* (321)-oriented cubic MnFe3 surface [No. 223]: DFT (r2SCAN) surface formation energy 2.46 J m⁻²
* Ba4In2Te2Se5 [Imm2]: hybrid DFT (HSE06) calculated band-gap energy 2.01 eV
* rhombohedral SrLaSn6 [No. 166]: DFT (r2SCAN) volume per atom 28.4 Å3/atom
* ZnMoO2 [R-3m]: hybrid DFT (HSE06) calculated density 6.84 g/cc, decomposition energy ΔEd (compound minus competing phases) 355 meV per atom
* Cu2ZnSiTe2Se2 [C2]: DFT (r2SCAN) high-frequency dielectric constant ε∞ (r2SCAN) 9.77
* cubic Ba12In3O4 [No. 204]: r2SCAN+rVV10 total magnetic moment per atom 0.00 μB per atom
* tetragonal BeCdSn2P4 [No. 82]: DFT (r2SCAN) shear elastic modulus 41 GPa, Young's modulus (Y) 104 GPa
* CuV2O6 [P-1]: r2SCAN+U volume per atom 12.2 Å3/atom
* tetragonal Sr3Sc2O6 [No. 139]: DFT (r2SCAN) ΔEf -3.37 eV atom⁻¹
* orthorhombic InAsO3 [No. 62]: DFT (r2SCAN) volume per atom 12.5 Å3/atom
* CuInSnS4 thiospinel [No. 74]: r2SCAN+rVV10 shear elastic modulus 36 GPa, Young's modulus (Y) 94 GPa
* AlGeTe [R-3m]: Meep, on r2SCAN with the gap of HSE06 wire grid polarizer contrast ratio at 193 nm 18.3 dB, optical transmission through the wire-grid polarizer (WGP) at 193 nm 35 %
* monoclinic Y2MnFeO6 [No. 14]: Boltzmann equation in r2SCAN (remark: without scattering by electrons or spins) ratio of κL in the most conductive direction to that in the least conductive at room temperature (Boltzmann transport, r²SCAN) 1.30, 300 K lattice thermal conductivity (LTC) in the lowest-κ direction from r2SCAN Boltzmann transport calculations 3.62 W/mK, average lattice thermal conductivity at room temperature from the Boltzmann transport equation with r2SCAN 4.08 W/mK
* CaNb2Ru3 [P4/mmm]: DFT (r2SCAN) calculated density 8.49 g/cc, decomposition energy ΔEd (compound minus competing phases) 9 meV per atom, atomisation energy per atom 5.88 eV atom⁻¹, electronic density of states at the Fermi level N(EF) 0.32 per eV per atom
* triclinic KAsO3 [No. 2]: Slack's formula on r2SCAN's elastic constants lattice thermal conductivity at room temperature from the Slack model 0.332 W/mK
* hexagonal Sr4Nb2O9 [No. 176]: hybrid DFT (HSE06) calculated band-gap energy 5.54 eV
* tetragonal MgGeP2 [No. 122]: AMSET without the carriers' screening of phonons (r2SCAN's bands fitted to HSE06's, with spin-orbit coupling) AMSET hole drift mobility at T = 900 K 22 cm²/Vs, (S²σ)_max for hole doping (AMSET, T = 900 K) 24.5 μW/(cm K²), S (AMSET, p = 10¹⁹ cm⁻³, T = 900 K) 463 μV K⁻¹, maximum p-type thermoelectric figure of merit at 900 K (assumed κL) 1.13, hole drift mobility along the second-best axis at T = 900 K from AMSET 21 cm²/Vs, intrinsic hole–polar-phonon scattering rate at 900 K 96.0 per ps
* (0001)-oriented rhombohedral Y2GeI2 surface [No. 166]: r2SCAN+D4 VBM depth below vacuum 4.74 eV
* Yb2FeS4 thiospinel: DFT (r2SCAN) maximum on-site magnetic moment 3.68 μB, μ0M 0.44 T, abs(P(EF)) 100 %, energetic preference for ferromagnetism over the lowest-lying alternative ordering 6 meV per magnetic atom
* MnFeGe2 [P21]: DFT (r2SCAN) ΔEf 0.02 eV atom⁻¹
* tetragonal Bi2O2Se [No. 139]: hybrid DFT (HSE06) calculated band-gap energy 1.14 eV
* cubic PtGeTe [No. 198]: hybrid DFT (HSE06) calculated band-gap energy 0.53 eV
* calcite-type VBO3: r2SCAN+U calculated density 4.05 g/cc, decomposition energy ΔEd (compound minus competing phases) -41 meV per atom
* (001)-oriented orthorhombic Nb4V2Si5 surface [No. 72]: DFT (r2SCAN) surface formation energy 2.26 J m⁻²